Computed values

* Mg3RbKGeP4 [P2]: PET-MAD-S 1.6 (machine-learned potential) formation energy -0.65 eV per atom
* TiZrHfSe6 [P312], at a pressure of 0.5 GPa: HSE06+D3(BJ) calculated smallest direct gap 1.162 eV
* B7N4Sb3 [I-4m2]: DFT-PBEsol formation energy 0.16 eV per atom
* fcc Pt: DFT (r2SCAN) density of states within about 0.2 eV of the Fermi level 1.771 states/eV per atom, mean Fermi velocity 4.319 10⁵ m/s, Drude plasma energy (mean over directions) 8.847 eV, resistivity times mean free path, ρλ (mean over directions) 3.604 10⁻¹⁶ Ω m²; vs expt.: plasma energy = 5.15 eV (fcc, optical)
* Pb2SiS4 [P2_1/m]: DFT-PBEsol calculated smallest direct gap 1.680 eV
* HgCd5S6 [P31m]: SOGGA11-X calculated band gap 3.67 eV
* SrAl2TeSe3 [Aem2]: DFT-PBEsol mean distance from Se to its 2 nearest neighbours 2.413 Å
* NbMo3 [Cmcm]: PET-OMAD-S (machine-learned potential) bulk modulus 232 GPa